DFT results

## BaZnSn2 (#15), point defect Ag_Zn, sublattice concentration 1/8
HSE06 results
density of states within about 0.4 eV of the Fermi level: 0.254 states/eV per atom

## rutile VO2 (P42/mnm), Pb substituting for V, 1 in 8
PBEsol results
substitution energy: 5.4 eV

## rutile NiF2 (#136)
HSE06 results
computed widest gap near the Fermi level: 5.967 eV
computed gap between filled and empty levels: 5.967 eV
largest spin moment on one atom: 1.798 μB
lab value: band gap 9.0 eV, ordered moment 2 μB (tetragonal, for Ni, 23 K)

## Y2IrIn(110) (#123), slab thickness = 9.7 Å
r²SCAN results
mean distance to the nearest neighbour: 2.950 Å
distance between the film's outermost nuclei: 7.542 Å
shortest distance between two atoms: 2.753 Å

## CoPd3(110) (#123), slab thickness = 7.6 Å
PBEsol results
density of states within about 0.2 eV of the Fermi level: 1.222 states/eV per atom
spin polarisation near the Fermi level: -55.58 %
largest spin moment on one atom: 2.158 μB

## RuIrO4(110) (#109), slab thickness = 11.2 Å
MS-B86bl results
density of states within about 0.2 eV of the Fermi level: 0.615 states/eV per atom

## MgCd2Te3 (#9), point defect Ag_Cd (site 2 of 2), sublattice concentration 1/12
r2SCAN+rVV10+SOC results
remark: doubtful: it includes the strain energy of another functional's geometry
substitution energy: 1.6 eV

## Au3Ag2Zn2(001) (#12), slab thickness = 12.6 Å
PBEsol results
work function: 4.9 eV